[r2SCAN+rVV10] cesium sodium technetium iodide (CsNaTcI6) (P312, trigonal): formation energy from the elements = -0.8 eV atom⁻¹
[DFT-r2SCAN] Zr-Fe-Co compound ZrFeCo (Imma, orthorhombic): formation energy from the elements = -0.2 eV atom⁻¹
[r2SCAN+rVV10] C24H24FeN6O2Se2 (P-1): formation energy from the elements = -0.1 eV atom⁻¹
[DFT-r2SCAN] yttrium copper silicide (YCu6Si2) (P4/mmm, tetragonal): formation energy from the elements = -0.3 eV atom⁻¹
[DFT-r2SCAN] pyrite-type CdS2: formation energy from the elements = -0.5 eV atom⁻¹
[DFT-r2SCAN] sodium phosphide (NaP7) (I4_1/acd, tetragonal): formation energy from the elements = -0.2 eV atom⁻¹
[r2SCAN+rVV10] AcTeBr (Pnma, orthorhombic): formation energy from the elements = -2.2 eV atom⁻¹
[DFT-r2SCAN] Y-Co-Sn compound YCo4Sn12 (Im-3, cubic): formation energy from the elements = 0.0 eV atom⁻¹
[r2SCAN+rVV10] barium iron sulfide (Ba3FeS5) (Pnma, orthorhombic): formation energy from the elements = -1.8 eV atom⁻¹
[r2SCAN+rVV10] magnesium gold aluminum selenide (Mg2AuAlSe4) (I-42m, tetragonal): formation energy from the elements = -1.0 eV atom⁻¹
[DFT-r2SCAN] Ni-Ru-Rh compound Ni2Ru3Rh6 (P-1, triclinic): formation energy from the elements = 0.1 eV atom⁻¹
[r2SCAN+U+rVV10] potassium copper neptunium chloride (KCuNpCl6) (P-31c, trigonal): formation energy from the elements = -1.8 eV atom⁻¹
[r2SCAN+rVV10] CsNpTiS4 (P-1): formation energy from the elements = -1.8 eV atom⁻¹
[r2SCAN+rVV10] Co-Pt-Bi compound CoPt3Bi8 (P2/m, monoclinic): formation energy from the elements = -0.2 eV atom⁻¹
[r2SCAN+U] strontium scandium uranium oxide (Sr2ScUO6) (P2_1/c, monoclinic): formation energy from the elements = -3.6 eV atom⁻¹
[DFT-r2SCAN] PdCuAu2 (P4/mmm): formation energy from the elements = -0.1 eV atom⁻¹
[r2SCAN+rVV10] Hg3Po2Br2 (I2_13, cubic): formation energy from the elements = -0.4 eV atom⁻¹
[DFT-r2SCAN] CrNi14Si (P4/mmm): formation energy from the elements = -0.1 eV atom⁻¹
[r2SCAN+rVV10] KUI2Br8 (P-1): formation energy from the elements = -1.0 eV atom⁻¹
[r2SCAN+rVV10] zirconium niobium sulfide (Zr2NbS6) (C2/m, monoclinic): formation energy from the elements = -1.6 eV atom⁻¹
[DFT-r2SCAN] Mn-Pd-Au compound MnPdAu2 (P4/mmm, tetragonal): formation energy from the elements = -0.3 eV atom⁻¹
[r2SCAN+rVV10] LiGa4AlTe8 (P-42m): formation energy from the elements = -0.5 eV atom⁻¹
[DFT-r2SCAN] Fe-Co compound Fe3Co (Pmma, orthorhombic): formation energy from the elements = -0.1 eV atom⁻¹
[r2SCAN+U] Pu2O(AsO4)2 (C222_1, orthorhombic): formation energy from the elements = -2.4 eV atom⁻¹
[DFT-r2SCAN] Hf-Pd-Zn compound HfPdZn11 (C2/m, monoclinic): formation energy from the elements = -0.2 eV atom⁻¹
[DFT-r2SCAN] KInMo2O8 (Pnma): formation energy from the elements = -2.1 eV atom⁻¹
[DFT-r2SCAN] W-Cr-Al compound WCr2Al (Fm-3m, cubic): formation energy from the elements = -0.1 eV atom⁻¹
[DFT-r2SCAN] Cr2NiPt6 (Fmmm): formation energy from the elements = -0.3 eV atom⁻¹
[DFT-r2SCAN] Zr2Ir4Zn3 (C2/m): formation energy from the elements = -0.6 eV atom⁻¹
[DFT-r2SCAN] lutetium iron phosphide (Lu2Fe12P7) (P-6, hexagonal): formation energy from the elements = -0.6 eV atom⁻¹
[DFT-r2SCAN] Ta-Rh-Pt compound Ta2Rh2Pt (C2/m, monoclinic): formation energy from the elements = -0.6 eV atom⁻¹
[r2SCAN+rVV10] sodium thallium silver bromide (Na2TlAg3Br6) (C2/m, monoclinic): formation energy from the elements = -0.9 eV atom⁻¹